Computed values

Ga₅In₂As₇ [No. 1], neutral In monovacancy (site 2 of 2), supercell of 28 atoms
functional: r2SCAN meta-GGA
remark: doubtful
total magnetization of the cell: 0.186 μ_B
maximum spin magnetic moment on a single atom: 0.018 μ_B

Fe₂RuScO₆ [No. 146], neutral O monovacancy (site 2 of 2), supercell of 40 atoms
functional: GGA-PBE
remark: doubtful
total magnetization of the cell: 3.964 μ_B
maximum spin magnetic moment on a single atom: 3.391 μ_B

SnSi₄C₅ [No. 156], neutral Si monovacancy (site 2 of 4), supercell of 30 atoms
functional: GGA-PBE
remark: doubtful: the moment doesn't fit the electron count, so bands are partly filled on this k-mesh
total magnetization of the cell: 1.795 μ_B
maximum spin magnetic moment on a single atom: 0.661 μ_B

Mg2BVO6 [R3], neutral F interstitial, 40-atom cell
functional: GGA-PBEsol
total magnetization of the cell: 1 μ_B
maximum spin magnetic moment on a single atom: 0.265 μ_B

Ga₂CuAgO₄ [No. 187], neutral Ga monovacancy, supercell of 32 atoms
functional: r2SCAN meta-GGA
total magnetization of the cell: 3 μ_B
maximum spin magnetic moment on a single atom: 0.296 μ_B

TiZrSr₂O₆ [No. 87], substitutional N impurity at the O site (6-fold site), 16.7% N-doped
functional: LDA+U
total magnetization of the cell: 1 μ_B
maximum spin magnetic moment on a single atom: 0.612 μ_B

cubic BaZrO3 [Pm-3m], neutral Ba vacancy, 40-atom cell
functional: GGA-PBE
remark: doubtful: the moment doesn't fit the electron count, so bands are partly filled on this k-mesh
total magnetization of the cell: 1 μ_B
maximum spin magnetic moment on a single atom: 0.051 μ_B

Be₂RbBO₃F₂ [No. 155], neutral F monovacancy, supercell of 36 atoms
functional: r2SCAN+D3(BJ)
total magnetization of the cell: 1 μ_B
maximum spin magnetic moment on a single atom: 0.059 μ_B

MnHfO3 [R3c], neutral Cu interstitial, 40-atom cell
functional: GGA-PBE
total magnetization of the cell: 1 μ_B
maximum spin magnetic moment on a single atom: 4.630 μ_B

CoFeNa₂F₆ [No. 12], neutral F monovacancy (next to 2 Co), supercell of 30 atoms
functional: DFT-LDA
total magnetization of the cell: 20 μ_B
maximum spin magnetic moment on a single atom: 3.725 μ_B

AlAuAsBr [No. 9], substitutional Si impurity at the Al site, 1/8 substitution
functional: PBE+D3
total magnetization of the cell: 1 μ_B
maximum spin magnetic moment on a single atom: 0.373 μ_B

Sn₂Si₃GeN₈ [No. 6], neutral N monovacancy (site 3 of 8), supercell of 28 atoms
functional: r2SCAN meta-GGA
remark: doubtful
total magnetization of the cell: 0.500 μ_B
maximum spin magnetic moment on a single atom: 0.058 μ_B